First-principles data

crystal & symmetry & case & functional & remark & result \\
\hline
mitrofanovite Pt3Te4 & - & Au atom occupying a Pt lattice site (Au_Pt) (next to 6 Te), 1/12 substitution & MACE-MPA-0 (machine-learned potential) & - & substitution energy 1.2 eV \\
CGe2Si7 & #160 & - & PET-OMAD-S (machine-learned potential) & - & volume 18 Å³ per atom \\
ClH2La & #166 & - & rVV10 & - & volume 17 Å³ per atom \\
NaHCN2 & #57 & neutral N monovacancy (V_N) (3-fold site), vs. pure elements, 40 atoms/cell & SCAN+rVV10 & doubtful: it includes the strain energy of another functional's geometry & formation energy 3.1 eV \\
N3ScZr2 & #164 & (10-10) facet, d_slab = 11.1 Å & HSE06 & doubtful: it includes the strain energy of another functional's geometry & surface energy 3.1 J/m² \\
MnRhPtAl & F-43m & (110) surface, 8.6 Å film & PBEsol & - & mean distance to the nearest neighbour 2.560 Å; distance between the film's outermost nuclei 6.674 Å; shortest distance between two atoms 2.491 Å \\
BiInOSc4 & #11 & - & r2SCAN & - & lattice constant a 6.089 Å; lattice constant b 6.093 Å; lattice constant c 8.360 Å \\
B2Mo2V & #127 & (101) facet, d_slab = 6.9 Å & HSE06 & - & work function 3.9 eV \\